| compound | space group | case | method | result |
|---|---|---|---|---|
| tungsten chloride (WCl$_6$) | R$\bar{3}$, no. 148 | +2.25% shear strain between [1-100] and [11-20] | N12-SX | theoretical lowest direct band-gap energy E$_{dir}$ 2.956 eV |
| IrPtRh4Ni2Al8 | Imm2 | -4.5% uniaxial strain along [001] | DFT-PBEsol | N(E) within ~0.4 eV of E$_F$ 0.370 states/eV per atom; E$_{strain}$ 3.235 meV per atom; applied uniaxial stress (σ > 0 for tension) 0.358 GPa |
| sodium molybdenum indium fluoride (NaMoIn$_2$F$_6$) | I4/mmm, no. 139 | - | DFT-HSE06 | highest spin magnetic moment among all atomic sites 2.595 Bohr magnetons |
| Au$_7$Ni$_2$In$_2$ intermetallic | Immm, no. 71 | - | DFT-r2SCAN | N(E) within ~0.4 eV of E$_F$ 0.457 states/eV per atom |